optB86b-vdW on r²SCAN geometries run on scandium trialuminide (Pm-3m, No. 221), Si incorporated on the Sc sublattice (remark: not checked against measurements) finished: solution energy of Si relative to bulk Si and bulk Sc = 3.28 eV
RPBE on r²SCAN geometries run on amorphous Ta50Si20N30 with one added La atom, relaxed from the largest voids, site-averaged (remark: not checked against measurements; a learned potential made the glass) finished: dissolution energy relative to bulk La = 0.74 eV
RPBE on r²SCAN geometries run on amorphous WSi2 with one added Ta atom, relaxed from the largest voids, site-averaged (remark: not checked against measurements; a learned potential made the glass) finished: dissolution energy relative to bulk Ta = -0.45 eV
r²SCAN+rVV10 run on amorphous sp²-BN, one Xe atom, lowest-energy interstitial site of one cell, centre 3.22 Å from the nearest pristine host atom, shortest contact with the host Xe···B 3.23 Å (remark: not checked against measurements; the glass is a bond-switching model) finished: gas insertion energy E_ins (w.r.t. the free gas, negative for binding) = -0.45 eV, zero-point energy correction to the solution energy = 0.01 eV
r²SCAN+rVV10 run on PSG with a cation fraction P/(P + Si) of 1/9 (model Si32P4O74), one He atom, lowest-energy interstitial site of one cell, centre 3.26 Å from the nearest pristine host atom, shortest contact with the host He···O 3.26 Å (remark: not checked against measurements; the glass is a bond-switching model) finished: gas insertion energy E_ins (w.r.t. the free gas, negative for binding) = -0.05 eV, zero-point energy correction to the solution energy = 0.01 eV
RPBE on r²SCAN geometries run on TaSi2 (P6222), Pt on Si's site, rich limits set by the pure elements or spontaneous vacancies, ignoring other compounds (remark: not checked against measurements) finished: dissolution energy of Pt from bulk Pt (Ta-rich) = -0.34 eV, dissolution energy of Pt from bulk Pt (Si-rich) = 0.33 eV
r²SCAN+rVV10 run on hydrogenated amorphous silicon-carbon alloy (a-SiC:H) with 42 at.% H (model composition Si40C44H60), one HF molecule, deepest energy well in a single cell, centered 2.49 Å from the closest atom of the undisturbed matrix, with a closest H–H contact of 1.59 Å (remark: not checked against measurements; the glass is a bond-switching model) finished: gas insertion energy E_ins (w.r.t. the free gas, negative for binding) = -0.43 eV, zero-point energy correction to the solution energy = 0.05 eV
r²SCAN+rVV10 run on glassy SiO2 of low density, one CO2 molecule, lowest-energy interstitial site of one cell, centre 2.85 Å from the nearest pristine host atom, shortest contact with the host C···O 2.86 Å (remark: not checked against measurements; the glass is a bond-switching model) finished: gas insertion energy E_ins (w.r.t. the free gas, negative for binding) = -0.47 eV, zero-point energy correction to the solution energy = 0.02 eV
r²SCAN+rVV10 run on organosilicate glass (SiCOH) with CH2 as a quarter of its bridges (modelled as Si32C16O48H32), one CO2 molecule, at one cell's lowest site, centred 2.94 Å from the nearest atom of the undisturbed glass, closest contact O to H 2.75 Å (remark: not checked against measurements; the glass is a bond-switching model) finished: gas insertion energy E_ins (w.r.t. the free gas, negative for binding) = -0.47 eV, zero-point energy correction to the solution energy = 0.02 eV
PBEsol on r²SCAN geometries run on tantalum carbide (Fm-3m, No. 225), Zn incorporated on the Ta sublattice, Δμ_i ≤ 0 and vacancy E_f ≥ 0 as the only bounds on the rich limits, no limits from other compounds (remark: not checked against measurements) finished: dissolution energy of Zn from bulk Zn (Ta-rich) = 2.86 eV, dissolution energy of Zn from bulk Zn (C-rich) = 2.43 eV
RPBE on rescaled r²SCAN geometries run on Ti2AlC (P63/mmc, No. 194), interstitial O, most stable position, O coordination: 3 Al + 2 Ti, O source: O2(g) (remark: not checked against measurements) finished: E_sol (no ZPE) = -3.29 eV, solution energy E_sol with r²SCAN ZPE = -3.26 eV
r²SCAN+rVV10 run on HfSiO4 glass, one N2 molecule, lowest-energy interstitial site of one cell, centre 3.1 Å from the nearest pristine host atom, shortest contact with the host N···Hf 2.71 Å (remark: not checked against measurements; a learned potential made the glass; bonds of the glass change) finished: gas insertion energy E_ins (w.r.t. the free gas, negative for binding) = -0.48 eV, zero-point energy correction to the solution energy = 0.04 eV
RPBE on r²SCAN geometries run on titanium nitride (Fm-3m, No. 225), Mo incorporated on the Ti sublattice, Δμ_i ≤ 0 and vacancy E_f ≥ 0 as the only bounds on the rich limits, no limits from other compounds (remark: not checked against measurements) finished: dissolution energy of Mo from bulk Mo (Ti-rich) = 1.96 eV, dissolution energy of Mo from bulk Mo (N-rich) = 0.19 eV
PBEsol on r²SCAN geometries run on amorphous HfSiO4 with one added Rh atom, charge q = -1, E_F − E_VBM = E_g/2, mean of the per-cell minimum-energy sites (remark: not checked against measurements; a learned potential made the glass) finished: dissolution energy relative to bulk Rh = 3.26 eV, insertion energy relative to an isolated Rh atom = -3.42 eV
r²SCAN+rVV10 on r²SCAN geometries run on borosilicate glass with 4 B per 15 Si and one extra Al atom, charge q = +1, E_F − E_VBM = E_g/2, mean of the per-cell minimum-energy sites (remark: not checked against measurements; the glass is a bond-switching model) finished: dissolution energy relative to bulk Al = 1.19 eV, insertion energy relative to an isolated Al atom = -2.55 eV
optB86b-vdW on r²SCAN geometries run on ditantalum nitride (P-31m, No. 162), Ag incorporated on the Ta sublattice (remark: not checked against measurements) finished: solution energy of Ag relative to bulk Ag and bulk Ta = 3.29 eV
RPBE on r²SCAN geometries run on molybdenum disilicide (I4/mmm, No. 139), Cu incorporated on the Si sublattice, Δμ_i ≤ 0 and vacancy E_f ≥ 0 as the only bounds on the rich limits, no limits from other compounds (remark: not checked against measurements; may not be converged with the cell's size) finished: dissolution energy of Cu from bulk Cu (Mo-rich) = 0.62 eV, dissolution energy of Cu from bulk Cu (Si-rich) = 1.31 eV
DFT-r2SCAN run on Ti2CN (I41/amd, No. 141), interstitial Si, ordered alloy (remark: not checked against measurements) finished: dissolution energy of Si, referenced to bulk Si = 7.09 eV
PBEsol on r²SCAN geometries run on one Rh atom dissolved in the fluorosilicate dielectric (SiOF) with 7% F, charge state q = 0, lowest-energy site per supercell, averaged over supercells (remark: not checked against measurements; the glass is a bond-switching model) finished: dissolution energy relative to bulk Rh = 4.67 eV, insertion energy relative to an isolated Rh atom = -2.00 eV
rev-vdW-DF2 on r²SCAN+rVV10 geometries run on Si4O5N2 glass, one He atom, lowest-energy interstitial site of one cell, centre 2.94 Å from the nearest pristine host atom, shortest contact with the host He···O 2.94 Å (remark: not checked against measurements; a learned potential made the glass) finished: gas insertion energy E_ins (w.r.t. the free gas, negative for binding) = -0.06 eV
PBE0-D3(BJ) on r²SCAN+rVV10 geometries run on porous low-k organosilicate glass (SiCOH) with two methyl groups per three Si atoms (simulated as Si27C18O45H54), one CH4 molecule, at one cell's lowest site, centred 2.9 Å from the nearest atom of the undisturbed glass, closest contacts H to H 2.53 Å and H to H 2.57 Å (remark: not checked against measurements; the glass is a bond-switching model) finished: gas insertion energy E_ins (w.r.t. the free gas, negative for binding) = -0.29 eV
PBEsol on r²SCAN geometries run on copper dialuminide (I4/mcm, No. 140), Ag incorporated on the Al sublattice (remark: not checked against measurements) finished: solution energy of Ag relative to bulk Ag and bulk Al = 0.55 eV
PBEsol on r²SCAN geometries run on TiSi2 (Fddd), Li on Si's site, rich limits set by the pure elements or spontaneous vacancies, ignoring other compounds (remark: not checked against measurements) finished: dissolution energy of Li from bulk Li (Ti-rich) = 0.83 eV, dissolution energy of Li from bulk Li (Si-rich) = 1.84 eV
r²SCAN+rVV10 on r²SCAN geometries run on an extra K atom in amorphous Si4O5N2, charge +1, Fermi level at mid-gap, mean over cells' lowest sites (remark: not checked against measurements; a learned potential made the glass) finished: dissolution energy relative to bulk K = -2.31 eV, insertion energy relative to an isolated K atom = -3.23 eV